DFT results

transition-state theory on r2SCAN+rVV10 predicts that the reaction Ga-O-H* + HfCl4 → Ga-O-HfCl3* + HCl (next cycle's ligand exchange; following O-H* + GaMe3 → O-GaMe2* + CH4 and then O-GaMe2* + H2O → O-GaMe(OH)* + CH4 and then O-GaMe(OH)* + H2O → O-Ga(OH)2* + CH4; the grafted Ga is bonded to one O and one OH of the surface) on α-cristobalite SiO2(101) surface with a single-silanol density of 4.9 nm⁻² (1.63 nm² cell) (remark: this method missed its lab check on barriers; the products lie above the transition state) has a log10 of the rate constant of crossing the barrier in s⁻¹ (from the adsorbed state, 100 °C) of 0.3, a log10 of the rate constant of crossing the barrier in s⁻¹ (from the adsorbed state, 200 °C) of 3.0, a log10 of the rate constant of crossing the barrier in s⁻¹ (from the adsorbed state, 300 °C) of 4.8 and a log10 of the rate constant of crossing the barrier in s⁻¹ (from the adsorbed state, 400 °C) of 6.1.
r2SCAN+rVV10 predicts that CO2 adsorbed on Ru(0001), with a quarter layer of O in hcp hollows (2×2) (coverage 0.99 per nm², intact) (remark: not checked against measurements) has an adsorption energy (negative if bound) of -0.47 eV.
r2SCAN ΔSCF on r2SCAN+rVV10 geometries predicts that a C atom (in CH3; bonded to 3 H, and to Si of the surface) of reacted AlHMe2 (split into CH4Al (on Si) and CH3 (on Si)) on clean Si(100)-p(2×2) surface with asymmetric dimers (coverage 0.85 per nm²) (remark: not checked against measurements; other products may be lower) has a core-level C 1s binding-energy shift (relative to C bonded to 3 H and Al in gaseous AlHMe2) of -0.78 eV, an initial-state part of the C 1s shift (relative to C bonded to 3 H and Al in gaseous AlHMe2) of 1.35 eV and a final-state (screening) part of the C 1s shift (relative to C bonded to 3 H and Al in gaseous AlHMe2) of -2.13 eV.
ωB97M(2)//PBE0-D3(BJ) predicts that the gas-phase reaction [Zn(vinyl)Cl]2 → 2 Zn(vinyl)Cl (remark: not checked against measurements) has a dissociation enthalpy at 298 K of 72.9 kJ/mol.
r2SCAN+rVV10 on r2SCAN geometries predicts that an extra Co atom in organosilicate glass (SiCOH) with one methyl group to each Si (charge +2, Fermi level at mid-gap, mean over cells' lowest sites) (remark: not checked against measurements; the glass is a bond-switching model) has a solution energy (against bulk Co) of 4.64 eV and a solution energy (against a free Co atom) of -0.25 eV.
hybrid DFT (HSE06) gives a dangling bond of N3≡Ga• type near the Si3N4 interface with both polar faces of GaN (0.6 Å into the GaN from interface 1, the Ga face, (0001), of GaN against Si3N4) (remark: one site in one model; this method failed its lab check on Si and SiC) an effective correlation energy U (charge 0) of 0.55 eV.
B2GP-PLYP-D3(BJ)//ωB97X-D3(BJ) gives gaseous FeI2(CO)2⁺ (quartet, rearranged, cation of: dicarbonyldiiodoiron) (remark: the doublet is spin-contaminated, so the true gap may differ much) an electronic energy of the doublet relative to the quartet of 0.44 eV.
optB88-vdW//rev-vdW-DF2 predicts that MoO2Br2* + Si* → MoO2Br* + SiBr* over Mo(110) at an Si precoverage of 10.7 per nm² (1.12 nm² cell) (remark: the same calculation in rev-vdW-DF2 missed its lab check on clean surfaces' barriers; the surface itself rearranges; only an estimate, as no saddle converged) has an energy of the transition state less that on the clean surface, both relative to the gas of 2.77 eV.
r2SCAN+rVV10 predicts that a C atom (bonded to 2 H and 2 C; C-C 1.53 Å; one of 2 alike) of gaseous cyclohexene (isolated molecule) has a shortest bond length C-H of 1.09 Å and a longest bond length C-H of 1.10 Å.
transition-state theory on rev-vdW-DF2//r2SCAN+rVV10 gives ethanethiol adsorbed on a-Al2O3 with a surface OH coverage of 7.2 per nm² (1.11 nm² cell) (remark: not checked against measurements; one patch of a glass that a learned potential made; the slab has a lower form) a Arrhenius activation energy of molecular desorption (250 °C) of 0.64 eV, a log10 of the rate constant of molecular desorption in s⁻¹ (150 °C) of 9.4, a log10 of the rate constant of molecular desorption in s⁻¹ (250 °C) of 10.9, a log10 of the rate constant of molecular desorption in s⁻¹ (350 °C) of 11.8 and a log10 of the rate constant of molecular desorption in s⁻¹ (450 °C) of 12.5.
ωB97M-V//ωB97X-D3(BJ) predicts that gaseous Hf(OtBu)2 (name: bis(tert-butoxo)hafnium) has a change in the cation's energy on relaxing from the neutral's geometry of -0.38 eV.
DFT (r2SCAN) gives an O atom (of a hydroxyl; neighbours Zn at 2.00 Å (which has 3 O), Zn at 2.03 Å (4 O), Zn at 2.08 Å (5 O); H at 1.008 Å; 1.01 Å from the defect) at interstitial H (charge -1; as a hydroxyl; nearest metals Zn at 2.3 Å, Zn at 2.3 Å, Zn at 2.6 Å, Zn at 2.7 Å and Zn at 2.9 Å) in amorphous ternary oxide containing indium and zinc in a mole ratio of 1 to 5 (remark: such values missed their lab check; a learned potential made the glass; it may ionize in a larger cell; metals trap two of the electrons, and in HSE06 such forms are almost never as stable as charge +1) a quadrupole coupling C_Q of ¹⁷O of -4.39 MHz and a field-gradient asymmetry η of 0.49.
B2GP-PLYP-D3(BJ)//ωB97X-D3(BJ) gives the gas-phase ion-pair formation e⁻ + B(SiH3)Cl2 → B(SiH3)Cl⁺ + Cl⁻ + e⁻ (remark: not checked against measurements) a thermochemical threshold energy at 0 K of 8.31 eV.
DFT (r2SCAN) gives interstitial H in amorphous In-Ga-Zn oxide (In:Ga:Zn = 2:1:3) (mean over O sites bonded to 2 In + 1 Ga + 1 Zn) (remark: a learned potential made the glass; not checked against measurements) an energy relative to the average O site (charge +1) of 0.15 eV.
r2SCAN with HSE06 band edges predicts that substitutional platinum on the yttrium site in C-type Y2O3 (on the 24d site with 6 O neighbours at a mean 2.28 Å) (remark: the carriers may be the host's own; a charge may not be stable) has a highest stable charge of 3 e.
optB88-vdW on rev-vdW-DF2 geometries predicts that an ordered monolayer of the phosphonic acid C11H25O4P (R-PO(OH)2 → RPO3H* + ½ H2, R = 11-hydroxyundecyl) on clean cobalt (0001) surface (3.17 molecules per nm², 1 per cell) (remark: not checked against measurements; uncertain by about 0.2 μB) has a change in the ferromagnetic slab's spin moment on coating of 0.1 μB per molecule.
DFT (r2SCAN) predicts that interstitial hydrogen near the Si4O5N2/Si(001) heterointerface (0.9 Å into the Si from interface 2, bonded to 1 N at charge +1, bonded to 1 Si at charge -1) (remark: one site in one model; its depth differs with its charge; the same calculation in HSE06 missed its lab check) has a transition level above valence band of Si (+1/-1) of 0.74 eV.
ωB97M-V//ωB97X-D3(BJ) gives gaseous VO(OH)3 (name: trihydroxooxovanadium) a V 3d share of the extra electron's orbital in the relaxed anion of 79 %, a O 2p share of the extra electron's orbital in the relaxed anion of 13 %, a share of the extra electron's orbital in the relaxed anion that lies outside the free atoms' occupied shells of 5 % and a root-mean-square radius of the extra electron's orbital in the relaxed anion of 1.1 Å.
HSE06-D3(BJ) on r2SCAN+rVV10 geometries gives a bilayer of α-In2Se3 (fourfold side up) on α-In2Se3 (fourfold side down) in AbBcA BaCcB stacking (under a vertical pressure of 8 GPa, sites lettered from the bottom, anions in capitals) (remark: not checked against measurements; a layer's own planes slip at some shifts, so it may keep its form only by symmetry; the stacking is a saddle in r2SCAN+rVV10 once the layers' own planes may shear) an electrostatic potential step (vacuum above minus below) of 55.9 mV.
ωB97M-V//ωB97X-D3(BJ) gives gaseous Ti(SH)⁺ (cation of: (sulfanyl)titanium) a ground-state spin multiplicity of 3.
ωB97X-D3(BJ) predicts that the transition state of the gas-phase reaction MoH2Cp2 + Si(OH)(NH2)3 → MoH2(OSi(NH2)3)Cp + CpH (singlet path; second reactant: a molecular model of a silanol on nitride; surface modeled: silicon nitride) has a H-C distance (forming bond) of 1.33 Å and a H-C Mayer bond order (forming bond) of 0.55.
RPBE//rev-vdW-DF2 gives the SiH3SiH* → SiH3* + SiH* step on the Si-terminated PtSi(011) surface, indexed with b < a < c (remark: not checked against measurements) a reaction energy (each species adsorbed separately) of -0.52 eV.
one-shot HSE06 on r2SCAN+rVV10 orbitals and geometries gives a free-standing (110) film of 8 cation layers cut from cubic (fluorite, Fm-3m) CeO2 (with 1 × (O replaced by 2 Cl) on each face per 42 Å² cell) (remark: not checked against measurements) a surface energy (mean of both faces, relative to the crystal and free HCl and H2O at 0 K) of 0.3 J/m², an energy relative to the bulk cubic (fluorite, Fm-3m) phase and free HCl and H2O at 0 K of 105.3 meV per cation, an energy change from the bare film (per O replaced by 2 Cl, taking up HCl and giving off H2O, negative if favorable) of -2.179 eV and a change in ionisation energy from the bare film (from the bulk band edge, mean of both faces) of 3.15 eV.
DFT (r2SCAN) predicts that molecular N2 at an interstitial site in a-In-Zn-O (In:Zn atomic ratio 1:1) (Fermi level at the conduction band minimum, against N2 gas) (remark: a learned potential made the glass; not checked against measurements; without dispersion) has a standard deviation over sites beside voids of the formation energy (charge 0) of 0.50 eV.
r2SCAN on r2SCAN+rVV10 geometries gives a freestanding anatase (I41/amd) TiO2 (101) slab with 4 cation layers (2×1 cell, with 2 × (O added as a peroxide) on each face per 39 Å² cell) (remark: not checked against measurements) a surface energy (mean of both faces, relative to the crystal and free O2 at 0 K) of 1.3 J/m², an energy change from the bare film (per O added as a peroxide, taking up O2, negative if favorable) of 0.754 eV and a magnitude of the difference between its faces' vacuum levels of 0.01 eV.
harmonic transition-state theory on rev-vdW-DF2 gives the reaction Al(N(CH3)2)3* → Al(N(CH3)2)2* + N(CH3)2* on Al-terminated γ-TiAl(110) (remark: this method missed its lab check on barriers) a log10 of the forward rate constant in s⁻¹ (200 °C) of 6.1, a log10 of the forward rate constant in s⁻¹ (300 °C) of 7.2, a log10 of the forward rate constant in s⁻¹ (400 °C) of 8.0, a log10 of the backward rate constant in s⁻¹ (300 °C, per site at unit coverages) of 3.9 and a log10 of the reaction probability per collision from the gas (300 °C) of 0.0.
B2GP-PLYP-D3(BJ)//ωB97X-D3(BJ) gives the reaction AlH2(NH3)(g) → AlH2(g) + NH3(g) (remark: not checked against measurements) a bond dissociation energy at 0 K of 0.95 eV.
rev-vdW-DF2 on r2SCAN+rVV10 geometries predicts that one Ti atom on free-standing pristine monolayer h-BN, at 2% biaxial tension (remark: the same calculation in r2SCAN+rVV10 missed its lab check) has a binding energy (at its deepest site, against the free atom, positive if bound) of 1.01 eV and an energy relative to the free atom (at the transition state for passing through) of 3.57 eV.
scalar-relativistic ωB97M-V predicts that the zinc–yttrium neutral-atom pair in isolation (lowest electronic state found, spin-unrestricted) (remark: unlike r2SCAN's) has a net number of unpaired spins (0.25 Å apart) of 1, a net number of unpaired spins (0.6 Å apart) of 3, a net number of unpaired spins (1.2 Å apart) of 1, a net number of unpaired spins (1.3 Å apart) of 1, a net number of unpaired spins (1.4 Å apart) of 1 and a net number of unpaired spins (2.4 Å apart) of 1.
rev-vdW-DF2//r2SCAN+rVV10 predicts that the reaction NH2(surface) + HBr(g) → Br(surface) + NH3(g) on NH2/NH-bearing a-Si3N4 in a rearranged geometry after 0.9 NH2 → Br substitutions per nm² (1.16 nm² cell) (remark: not checked against measurements; its edge-sharing tetrahedra may be unusually reactive; one patch of a glass that a learned potential made) has a mean reaction energy (from zero up to this coverage) of -0.49 eV.
optB88-vdW//r2SCAN+rVV10 gives the reaction MoO2Cl2 → MoO2Cl* + Cl* on bare C54-TiSi2(001) slab (1.57 nm² cell) (remark: not checked against measurements; other bonds change too; the slab has a lower form) a reaction energy (from the separated reactants to the adsorbed products) of -5.20 eV.
DD-RSH-CAM gives substitutional arsenic on the germanium site in zinc-blende GeSi (remark: a further charge may be stable; this method missed its lab check) a highest stable charge of 1 e and a lowest stable charge of 0.00 e.